With r2SCAN ΔSCF on r2SCAN+rVV10 geometries, we obtain for a Cl atom (bonded to W) of intact adsorbed WCl6 on hydroxylated monoclinic HfO2(-111), with 2.3 terminal OH and 2.3 bridging OH per nm² (coverage 0.76 per nm²) (remark: not checked against measurements; at best metastable, as a reacted form is lower; a bond of the surface opens) a Cl 2p3/2 CLS in the initial-state approximation, relative to Cl bonded to W in isolated WCl6 molecules of -1.12 eV.